Task: estimate the r2SCAN result for Ba₃CaCN₄ (Pnma).
Answer: distance to the next valence band 0.00 eV